DFT results

Calculations on the O atom (of those within 4 Å) whose 1s level changes most at an O vacancy (charge +2) in a-In–Ga–Zn–O with cation ratio In:Ga:Zn = 2:1:3 with LAK on r²SCAN geometries (remark: such values missed their lab check; a learned potential made the glass; some sites include a lasting rearrangement of the glass) yield an average magnitude of C_Q = e²qQ/h for ¹⁷O across 30 sites of 2.70 MHz, a ¹⁷O NMR quadrupolar coupling magnitude abs(C_Q), lowest of 30 sites of 1.00 MHz, a maximum magnitude of the ¹⁷O quadrupolar coupling constant C_Q over 30 sites of 5.82 MHz, a SD (1σ) of abs(C_Q) for ¹⁷O over 30 sites of 1.29 MHz, a mean absolute nuclear quadrupole coupling constant C_Q of oxygen-17 across the 3 sites bonded to 3 indium and 1 zinc neighbours of 1.90 MHz and a ¹⁷O NQCC magnitude abs(C_Q), averaged over the 5 sites where it is bonded to 1 In, 1 Ga and 2 Zn of 2.58 MHz.